First-principles data

FeNbO4 (iron(III) niobate) [F222]
functional: r2SCAN+rVV10
largest local magnetic moment (spin contribution): 3.987 μ_B

TiMoN2 [P3m1], (10-10) in-plane biaxial strain of -1.5%
functional: SCAN
N(E) within ~0.4 eV of EF: 0.384 states/eV per atom